Simulation summary

orthorhombic Pd2Ni(010) surface (Immm), 9.2 Å thick film | HSE06 (remark: doubtful: the cells may be in different spin or electronic states, so their differences needn't come from the stated change) | highest spin magnetic moment among all atomic sites 1.538 Bohr magnetons
orthorhombic CaPd2Sb (Pnma) | PBEsol | bulk modulus B 91 GPa
rhombohedral Ga4BP4Sb (R3m) | r²SCAN+D4 | calculated band-gap energy 0.00 eV
orthorhombic In2BPAs2 (Imm2) | PBEsol | polycrystalline shear wave velocity 2.429 km/s | θD from elastic constants 290.1 K
Mg8Au3Bi2 (Cmmm), neutral Au vacancy (12-fold site), 26-atom cell, from the pure elements | r²SCAN+rVV10 | formation enthalpy 1.02 eV
V5S4 (I4/m), Ru substituting for V (7-fold site), 10% Ru | HSE06 | mean density of states in a window of roughly ±0.4 eV centred on EF 0.391 states/eV per atom
Y2Rh3Cu (R-3m), Ni substituting for Cu, 1 in 4 | r2SCAN | a 5.393 angstrom | c lattice constant 12.24 angstrom | mean dopant–neighbour distance over the 6 closest atoms 2.547 angstrom | relative variation of the volume per atom -0.415 %
orthorhombic VPd2Cu (Fmmm), niobium-for-vanadium substitution (Nb_V), site fraction 1/8 | BEEF-vdW | mean density of states in a window of roughly ±0.4 eV centred on EF 0.766 states/eV per atom | spin polarization around the Fermi energy 6.77 % | total magnetization of the cell 0.805 Bohr magnetons | highest spin magnetic moment among all atomic sites 1.566 Bohr magnetons
chalcopyrite AgGaS2 (I-42d), yttrium-for-silver substitution (Y_Ag), site fraction 1/16 | rMS-RPBEl (remark: doubtful: the moment doesn't fit the electron count, so bands are partly filled on this k-mesh) | total magnetization of the cell 1.579 Bohr magnetons | highest spin magnetic moment among all atomic sites 0.408 Bohr magnetons
Ba2Au5SbAs2 (P-4m2) | PET-OMat-S (machine-learned potential) | volume 26.0 Å^3/atom
Na2MnSnSe4 (I-4), Cr substituting for Mn, 1 in 4 | r²SCAN+rVV10 | total magnetization of the cell 1 Bohr magnetons | highest spin magnetic moment among all atomic sites 4.436 Bohr magnetons
monoclinic Ti6Ni2N(100) surface (C2/m), 15.1 Å thick film | PBEsol | γ_surf 2.59 J/m²
cubic CuSnSb (F-43m) | PBEsol (remark: without LO-TO splitting) | top zone-centre optical mode 115 1/cm
rhombohedral CuGePS(11-20) surface (R3m), 5.6 Å thick film | PBEsol | γ_surf 0.72 J/m²
tetragonal Sr3Co2O4Cl2(101) surface (I4/mmm), 11.4 Å thick film | PBEsol | spin polarization around the Fermi energy -83.63 % | highest spin magnetic moment among all atomic sites 2.095 Bohr magnetons
cubic RhAsS(110) surface (P2_13), 4.1 Å thick film | r²SCAN+D3(BJ)-ATM | electron affinity 5.01 eV